Calculated properties

Task: estimate the DFT (r2SCAN) result for the (11-1) surface of FeAsTe (space group P21/c).
Answer: surface energy per unit area 0.82 J m⁻²

Task: estimate the PBEsol+U+V (U and V by linear response) result for Fe9(OH)27·5H2O (space group P1) (element: Fe).
Answer: PBEsol+U+V band gap 2.85 eV

Task: estimate the r2SCAN+rVV10 result for YBiHfO5 (space group P21) (no spin).
Answer: calculated density 8.24 g/cc and cohesive energy (E_coh) 6.56 eV atom⁻¹

Task: estimate the r2SCAN+U result for ferric fluoride (space group #191).
Answer: calculated density 3.01 g/cc and decomposition energy (negative if stable) 19 meV/atom
Experimentally, FeF3 (hexagonal) has a density of 3.52 g/cm³.

Q: What does r2SCAN+U give for AlCr7O12 (space group R-3)?
A: The magnetic moment per atom is 0.00 Bohr magnetons per atom.

Task: estimate the DFT (r2SCAN) result for a (011)-oriented surface of Mn2Fe5 (space group #2).
Answer: surface energy per unit area 2.21 J m⁻²

Q: What does DFT (r2SCAN) give for La2MnPN2 (space group #123)?
A: The V/N is 17.3 Å^3/atom.

Task: estimate the a fit to the RPA's screening (on r2SCAN's bands) result for Tl2Cd3Te4 (space group P-4m2).
Answer: screening parameter μ 1.13 Å⁻¹

Q: What does r2SCAN+U+rVV10 give for W2MoO7 (space group #65)?
A: The magnetic moment per atom is 0.40 Bohr magnetons per atom.

Task: estimate the r2SCAN+U result for Na2Mn3SiO6 (space group #157).
Answer: shear elastic modulus 30 GPa and tensile modulus 81 GPa

Task: estimate the DFT (r2SCAN) result for InMoO3 (space group #11).
Answer: formation enthalpy -1.81 eV atom⁻¹

Q: What does r2SCAN+rVV10 give for LaAg3SnO5 (space group #4)?
A: The calculated density is 6.98 g/cc, the decomposition energy (negative if stable) is 100 meV/atom and the cohesive energy (E_coh) is 4.70 eV atom⁻¹.

Task: estimate the r2SCAN+rVV10 result for Na2TeI6 (space group #149).
Answer: V/N 40.8 Å^3/atom

Task: estimate the r2SCAN+rVV10 result for AgCuI2 (space group I-42d).
Answer: relative energy of the α-NaFeO2-type phase 99 meV/atom

Q: What does r2SCAN+U+rVV10 give for Li7CdMn6S7Br7 (space group #10)?
A: The formation enthalpy is -1.30 eV atom⁻¹.

Task: estimate the DFT (r2SCAN) result for Sr2ZrSe4 (space group P21/m).
Answer: magnetic moment per atom 0.00 Bohr magnetons per atom